Q: What does HSE06 on r2SCAN geometries give for an O atom (bonded to 1 In, 1 Ga and 1 Zn; 2.82 Å from the defect) at an O vacancy holding two H (charge 0; as two H on metals; the missing O was bonded to 1 In and 2 Ga; nearest metals Ga at 1.6 Å, In at 2.2 Å, Ga at 2.5 Å, Zn at 2.9 Å and Ga at 3.6 Å) in low-density amorphous InGaZnO4 (5.53 g/cm³) (remark: such values missed their lab check; a learned potential made the glass)?
A: The quadrupole coupling C_Q of ¹⁷O is -4.59 MHz.